rev-vdW-DF2 run on adsorbate-free Rh(111) surface, ordered monolayer of the alcohol C10H5F17O (R-OH → RO* + ½ H2, R = 1H,1H,2H,2H-perfluorodecyl), 2.68 molecules per nm², 1 per cell (remark: this kind of calculation missed its lab check; such changes were mostly too negative) finished: work function shift ΔΦ on coating = -0.70 eV
HSE06 ΔSCF on r²SCAN+rVV10 geometries run on hydroxylated hexagonal La2O3(0001) (10.0 OH/nm²), C atom (in C8H20N2OTa; bonded to N and 3 C) of the adsorbed product of the step O-Ta(NtBu)(NEt2)2* + H2O → O-Ta(NtBu)(NEt2)(OH)* + HNEt2 (earlier: Ta(NtBu)(NEt2)3 binds at O-H and loses NEt2 as HNEt2), coverage 0.83 per nm² (remark: not checked against measurements; one of several forms of this termination; the surface is metastable, as it has a lower form; the product may have lower forms; a little less sure, as it converged slowly) finished: core-level C 1s binding-energy shift (relative to C bonded to N and 3 C in gaseous Ta(NtBu)(NEt2)3) = -1.32 eV